DFT-r2SCAN gives orthorhombic SrB4O7 (space group Pmn2_1, no. 31) an EST(h⁺) of 1.01 eV and a depth of the hole polaron level of 2.48 eV.